Calculated properties

| Compound | Symmetry | Functional | Result |
|---|---|---|---|
| MnHCO3 | P21/c | r2SCAN+U+rVV10 | mean Bader basin volume (Mn) 10.6 Å³; mean Bader basin volume (H) 2.0 Å³; mean Bader basin volume (C) 4.6 Å³; mean Bader basin volume (O) 14.5 Å³ |
| Pt2Te | Cmcm | r2SCAN+rVV10 | mean Bader basin volume (Pt) 17.9 Å³; mean Bader basin volume (Te) 26.3 Å³ |
| YTa2Ga2 | I4/mmm | r2SCAN | mean Bader basin volume (Y) 15.9 Å³; mean Bader basin volume (Ta) 19.6 Å³; mean Bader basin volume (Ga) 21.4 Å³ |
| NaCuO | I4/mmm | r2SCAN | mean Bader basin volume (Na) 8.7 Å³; mean Bader basin volume (Cu) 21.1 Å³; mean Bader basin volume (O) 14.8 Å³ |
| Gd6BiO12 | R-3 | r2SCAN | mean Bader basin volume (Gd) 14.5 Å³; mean Bader basin volume (Bi) 13.0 Å³; mean Bader basin volume (O) 14.6 Å³ |
| SrLaRh | R-3m | r2SCAN+rVV10 | mean Bader basin volume (Sr) 32.4 Å³; mean Bader basin volume (La) 33.2 Å³; mean Bader basin volume (Rh) 38.1 Å³ |
| Sr2Ac3PaN6 | C2/m | r2SCAN | mean Bader basin volume (Sr) 18.0 Å³; mean Bader basin volume (Ac) 23.4 Å³; mean Bader basin volume (Pa) 17.6 Å³; mean Bader basin volume (N) 17.8 Å³ |
| Rb2NaCeF6 | I4/m | r2SCAN+U | mean Bader basin volume (Rb) 26.4 Å³; mean Bader basin volume (Na) 8.0 Å³; mean Bader basin volume (Ce) 17.8 Å³; mean Bader basin volume (F) 17.5 Å³ |
| KGe2V3O9 | P63/mmc | r2SCAN+U | mean Bader basin volume (K) 20.3 Å³; mean Bader basin volume (Ge) 7.9 Å³; mean Bader basin volume (V) 7.8 Å³; mean Bader basin volume (O) 14.7 Å³ |
| Ca2TiReO6 | P21/m | r2SCAN+U | mean Bader basin volume (Ca) 11.3 Å³; mean Bader basin volume (Ti) 6.8 Å³; mean Bader basin volume (Re) 11.0 Å³; mean Bader basin volume (O) 12.3 Å³ |
| NiAsS | Pmn21 | r2SCAN | mean Bader basin volume (Ni) 10.8 Å³; mean Bader basin volume (As) 17.8 Å³; mean Bader basin volume (S) 18.7 Å³ |
| Sr8Ag | I4/mmm | r2SCAN | mean Bader basin volume (Sr) 46.8 Å³; mean Bader basin volume (Ag) 64.9 Å³ |
| C10H18CaCl2F2N2O4 | P21 | r2SCAN+rVV10 | mean Bader basin volume (F) 16.1 Å³ |
| Ca3Zn2In4 | C2/m | r2SCAN | mean Bader basin volume (Ca) 15.2 Å³; mean Bader basin volume (Zn) 25.2 Å³; mean Bader basin volume (In) 32.3 Å³ |
| Rh2SbAs | Pmc21 | r2SCAN | mean Bader basin volume (Rh) 16.7 Å³; mean Bader basin volume (Sb) 19.0 Å³; mean Bader basin volume (As) 16.9 Å³ |
| V3MoFe2 | Cmmm | r2SCAN | mean Bader basin volume (V) 10.8 Å³; mean Bader basin volume (Mo) 17.7 Å³; mean Bader basin volume (Fe) 14.8 Å³ |
| RhIrCuSi | F-43m | r2SCAN | mean Bader basin volume (Rh) 14.5 Å³; mean Bader basin volume (Ir) 17.3 Å³; mean Bader basin volume (Cu) 9.2 Å³; mean Bader basin volume (Si) 9.3 Å³ |
| Tl3Pu2VS6 | C2/m | r2SCAN | mean Bader basin volume (Tl) 29.5 Å³; mean Bader basin volume (Pu) 20.2 Å³; mean Bader basin volume (V) 11.0 Å³; mean Bader basin volume (S) 27.0 Å³ |
| LuSeI | Pmmn | r2SCAN+rVV10 | mean Bader basin volume (Lu) 14.7 Å³; mean Bader basin volume (Se) 35.4 Å³; mean Bader basin volume (I) 49.6 Å³ |
| RbNaNpCl5 | C2/c | r2SCAN+U | mean Bader basin volume (Rb) 30.6 Å³; mean Bader basin volume (Na) 10.3 Å³; mean Bader basin volume (Np) 21.3 Å³; mean Bader basin volume (Cl) 38.5 Å³ |
| VCrRh6 | P4/mmm | r2SCAN | mean Bader basin volume (V) 9.1 Å³; mean Bader basin volume (Cr) 9.6 Å³; mean Bader basin volume (Rh) 14.9 Å³ |
| Tl2AuF8 | C2/m | r2SCAN | mean Bader basin volume (Tl) 14.2 Å³; mean Bader basin volume (Au) 22.5 Å³; mean Bader basin volume (F) 13.2 Å³ |
| U2Ga3Al | P63/mmc | r2SCAN | mean Bader basin volume (U) 22.0 Å³; mean Bader basin volume (Ga) 19.6 Å³; mean Bader basin volume (Al) 11.9 Å³ |
| C8H12Br2O | P-1 | r2SCAN+rVV10 | mean Bader basin volume (C) 7.7 Å³; mean Bader basin volume (H) 6.2 Å³; mean Bader basin volume (O) 13.2 Å³; mean Bader basin volume (Br) 33.8 Å³ |